Computed values

compound; symmetry; system; method; remark; result
F6Mg2Pb; P-31m; -; r2SCAN; -; atomic volume 13.8 Å^3/atom
Ga5InSe3Te3; -; neutral tellurium-on-gallium antisite (site 5 of 5) in a sheet, 36-atom supercell, elemental reference states; PBEsol; doubtful; formation energy 2.18 eV
CaInZn; P31m; neutral zinc vacancy defect, 27-atom simulation cell; HSE06; -; mean density of states in a window of roughly ±0.4 eV centred on EF 0.426 states/eV per atom
BaRh3Ge2; P6/mmm; -; LDA; -; atomic volume 17.5 Å^3/atom
CuInSn; F-43m; -; HSE06; -; "mean density of states in a window of roughly ±0.2 eV centred on EF 0.315 states/eV per atom; average electron speed at the Fermi level 13.09 10⁵ m/s"
Ga3RhSc4; -; thin film exposing the (110) face, ca. 9 Å thick, outermost gallium exchanged for aluminum; r2SCAN; -; E_vac − EF 3.80 eV
LaRhAl2; Cmcm; (001) surface, 10.9 Å film; r2SCAN; -; "average nearest-neighbor distance 2.579 Å; z_max − z_min of the slab's atomic positions 9.730 Å; closest atom–atom distance 2.482 Å"
ordered ScTe0.5Se0.5; R3m; iodine atom occupying a tellurium lattice site, on 1 of 7 sublattice sites; r2SCAN+SOC; doubtful: it includes the strain energy of another functional's geometry; substitution energy E_sub 1.12 eV
I2La2Sn; P-3m1; two-dimensional crystal, 1-layer-thick film; PET-OMat-S+D3(BJ) (machine-learned potential); -; E_f -1.34 eV per atom
La2MgMoO6; R-3; neutral magnesium-on-lanthanum antisite, 30-atom simulation cell; r2SCAN; -; "average outward breathing displacement of the defect's nearest neighbours -0.276 Å; maximum change in position of a host atom 0.396 Å"
Cs4Li2Na2SeTe3; Fmm2; -; PBEsol; -; atomic volume 35.3 Å^3/atom
Al3CuTi2; P63/mmc; -; PBEsol; -; "c13 63.92 GPa; c33 258.8 GPa; c44 87.80 GPa; highest spin magnetic moment among all atomic sites 0.259 μB; νH 0.200; aggregate compressional wave velocity VP 7.495 km/s"